* pristine Co(0001), Co atom (bonded to 7 C, and to 2 Co of the surface) of intact adsorbed CoCp(CO)2, surface coverage 1.19 nm⁻²: r2SCAN ΔSCF on r2SCAN+rVV10 geometries (remark: its lab check passed, but had no case like this; its calibration, in a metal, may not carry over; less sure for a transition metal in a compound) Co 2p3/2 binding energy (referenced to the Fermi level, calibrated to one measured line) 779.10 eV